At the DFT-r2SCAN level, AgI (Cmcm, No. 63) shows a formation enthalpy of -0.28 eV atom⁻¹. In experiments on AgI (phase not stated), the formation enthalpy is -62.3 kJ/mol (298 K).
According to DFT-r2SCAN, NaCl-type SnTe (spin-unpolarized) has a formation enthalpy of -0.26 eV atom⁻¹. As measured, SnTe (Fm-3m) has a formation enthalpy of -59.4 kJ/mol.
According to DFT-r2SCAN, VTi2CaNaSiO10 (P2_1, No. 4) has a formation enthalpy of -3.06 eV atom⁻¹.
According to r2SCAN+rVV10, SrTh2N2F4 (I4/mmm) has a formation enthalpy of -3.54 eV atom⁻¹.
At the r2SCAN+rVV10 level, Na2P2O3S3 (P1, No. 1) shows a formation enthalpy of -1.52 eV atom⁻¹.
According to DFT-r2SCAN, Ba2ZnSi (P63/mmc) has a formation enthalpy of -0.37 eV atom⁻¹.
At the DFT-PBE level, CdAu2Ba2Cs (P4/mmm, No. 123) shows a formation enthalpy of -0.46 eV atom⁻¹.
At the r2SCAN+rVV10 level, Ni5Sr2Ge3 (R-3m, No. 166) shows a formation enthalpy of -0.44 eV atom⁻¹.
At the r2SCAN+rVV10 level, Pd3Sb4S4 (R3) shows a formation enthalpy of -0.36 eV atom⁻¹.
At the DFT-r2SCAN level, Al16Ir7Sc6 (Fm-3m, No. 225) shows a formation enthalpy of -0.95 eV atom⁻¹.
According to DFT-r2SCAN, Ga3InZn (I4mm, No. 107) has a formation enthalpy of 0.05 eV atom⁻¹.
According to DFT-r2SCAN, AgMgCa (Pnma, No. 62) has a formation enthalpy of -0.27 eV atom⁻¹.
According to DFT-r2SCAN, ordered Rb0.5K0.5BrO3 (R3m, No. 160) has a formation enthalpy of -0.67 eV atom⁻¹.
At the DFT-r2SCAN level, TaTiH7As4O18 (P1, No. 1) shows a formation enthalpy of -1.57 eV atom⁻¹.
According to r2SCAN+rVV10, Na3VSeS3 (P21) has a formation enthalpy of -1.18 eV atom⁻¹.
At the DFT-r2SCAN level, RhRbH3 (Pm-3m, No. 221) shows a formation enthalpy of -0.06 eV atom⁻¹.
According to DFT-r2SCAN, Zn3Ir2Th (P6/mmm, No. 191) has a formation enthalpy of -0.52 eV atom⁻¹.
At the rev-vdW-DF2 level, In2Mg3As4 (P-43m, No. 215) shows a formation enthalpy of -0.23 eV atom⁻¹.
At the r2SCAN+rVV10 level, Li7TlSe2 (I4/mmm) shows a formation enthalpy of -0.92 eV atom⁻¹.
At the DFT-r2SCAN level, LiFeAl2 (Fm-3m) shows a formation enthalpy of -0.17 eV atom⁻¹.
According to r2SCAN+rVV10, Ac3Ge2S3 (I4/mmm) has a formation enthalpy of -1.77 eV atom⁻¹.
At the r2SCAN+rVV10 level, ZrIn2Br6 (I4/m, No. 87) shows a formation enthalpy of -1.24 eV atom⁻¹.
According to DFT-r2SCAN, In3ScSr2O8 (Pmn2_1, No. 31) has a formation enthalpy of -2.59 eV atom⁻¹.
At the r2SCAN+rVV10 level, Be2Li3I7 (C2, No. 5) shows a formation enthalpy of -0.96 eV atom⁻¹.
At the r2SCAN+rVV10 level, Ba3Li4Sb4 (Immm, No. 71) shows a formation enthalpy of -1.07 eV atom⁻¹.
At the DFT-r2SCAN level, LaCuSn (P63/mmc) shows a formation enthalpy of -0.67 eV atom⁻¹.
According to DFT-r2SCAN, BaSrTl6 (P-6m2) has a formation enthalpy of -0.35 eV atom⁻¹.
At the DFT-r2SCAN level, SnPtMg (P6_3mc, No. 186) shows a formation enthalpy of -0.59 eV atom⁻¹.
At the r2SCAN+rVV10 level, BiSr2Cs2As (P4mm, No. 99) shows a formation enthalpy of -0.95 eV atom⁻¹.
According to DFT-r2SCAN, GaIn2Li (P4/mmm, No. 123) has a formation enthalpy of -0.16 eV atom⁻¹.
According to DFT-r2SCAN, Al2InPt3 (P6/mmm, No. 191) has a formation enthalpy of -0.83 eV atom⁻¹.
According to DFT-r2SCAN, CdPb2F6 (P-3m1, No. 164) has a formation enthalpy of -2.52 eV atom⁻¹.